Within DFT-r2SCAN, cubic ScNiAuZn (space group F-43m, #216) is found to have an ε2^inter(3 eV) of 8.2 and an ε2^inter(5 eV) of 5.0.